Simulation summary

BaY2Si3O10 in P21/m by DFT (r2SCAN) → gravimetric heat capacity at constant volume (298 K) 0.491 kJ/(kg K)
MgHgCd2Se4 in I-42m by r²SCAN+rVV10 → gravimetric heat capacity at constant volume (298 K) 0.249 kJ/(kg K)
RbTmS2 in R-3m by r²SCAN+rVV10 → gravimetric heat capacity at constant volume (298 K) 0.294 kJ/(kg K)
CaAs2O6 in P-31m by DFT (r2SCAN) → gravimetric heat capacity at constant volume (298 K) 0.540 kJ/(kg K)
Sr5P8 in C2/m by r²SCAN+rVV10 → gravimetric heat capacity at constant volume (298 K) 0.427 kJ/(kg K)
otavite (cadmium carbonate) by DFT (r2SCAN) → gravimetric heat capacity at constant volume (298 K) 0.464 kJ/(kg K)
Ba2AlGeP in P21/m by r²SCAN+rVV10 → gravimetric heat capacity at constant volume (298 K) 0.289 kJ/(kg K)
Zn2(SO3)(SO4) in P-1 by DFT (r2SCAN) → gravimetric heat capacity at constant volume (298 K) 0.613 kJ/(kg K)
Mn2P2O7 (manganese pyrophosphate) in P21/c by r²SCAN+U → gravimetric heat capacity at constant volume (298 K) 0.646 kJ/(kg K)
NaBeAs in P63/mmc by DFT (r2SCAN) → gravimetric heat capacity at constant volume (298 K) 0.593 kJ/(kg K)
GaAlCr2O6 in R3 by r²SCAN+U → gravimetric heat capacity at constant volume (298 K) 0.583 kJ/(kg K)
K3BS3 in P21/c by r²SCAN+rVV10 → gravimetric heat capacity at constant volume (298 K) 0.678 kJ/(kg K)
rock salt rubidium bromide by r²SCAN+rVV10 → gravimetric heat capacity at constant volume (298 K) 0.298 kJ/(kg K)
CaAu2F8 in I422 by DFT (r2SCAN) → gravimetric heat capacity at constant volume (298 K) 0.392 kJ/(kg K)
Sr5(AsO4)3F in P63/m by DFT (r2SCAN) → gravimetric heat capacity at constant volume (298 K) 0.467 kJ/(kg K)
NiIrF6 in R-3 by r²SCAN+U → gravimetric heat capacity at constant volume (298 K) 0.448 kJ/(kg K)
Rb2CuBr3 in Pnma by r²SCAN+rVV10 → gravimetric heat capacity at constant volume (298 K) 0.310 kJ/(kg K)
Na3Co(CO3)(PO4) (sodium cobalt carbonophosphate) in P21 by r²SCAN+U → gravimetric heat capacity at constant volume (298 K) 0.801 kJ/(kg K)
K2PdO2 in Immm by DFT (r2SCAN) → gravimetric heat capacity at constant volume (298 K) 0.500 kJ/(kg K)
CuNiF6 in R-3 by r²SCAN+U → gravimetric heat capacity at constant volume (298 K) 0.691 kJ/(kg K)
Ca3Al2O6 (tricalcium aluminate) in I4/mmm by DFT (r2SCAN) → gravimetric heat capacity at constant volume (298 K) 0.761 kJ/(kg K)
KLaGeS4 in P21 by r²SCAN+rVV10 → gravimetric heat capacity at constant volume (298 K) 0.422 kJ/(kg K)
Na2SeO4 (sodium selenate) in Fddd by DFT (r2SCAN) → gravimetric heat capacity at constant volume (298 K) 0.713 kJ/(kg K)
HgZnTe2 in P-4m2 by r²SCAN+rVV10 → gravimetric heat capacity at constant volume (298 K) 0.186 kJ/(kg K)
CsAuF6 (cesium hexafluoroaurate) in R-3 by DFT (r2SCAN) → gravimetric heat capacity at constant volume (298 K) 0.375 kJ/(kg K)
Sr2Zr3O8 in C2/m by DFT (r2SCAN) → gravimetric heat capacity at constant volume (298 K) 0.445 kJ/(kg K)
InAlVF6 in P312 by r²SCAN+U → gravimetric heat capacity at constant volume (298 K) 0.601 kJ/(kg K)
FeZrF6 in P-1 by r²SCAN+U → gravimetric heat capacity at constant volume (298 K) 0.651 kJ/(kg K)
CuV2O6 (copper metavanadate) in P-1 by DFT (r2SCAN) → gravimetric heat capacity at constant volume (298 K) 0.619 kJ/(kg K)
Y3BiS6 in R-3 by r²SCAN+rVV10 → gravimetric heat capacity at constant volume (298 K) 0.346 kJ/(kg K)
CuScS2 in P3m1 by DFT (r2SCAN) → gravimetric heat capacity at constant volume (298 K) 0.524 kJ/(kg K)
Ba3Y2F12 in P4/mbm by DFT (r2SCAN) → gravimetric heat capacity at constant volume (298 K) 0.463 kJ/(kg K)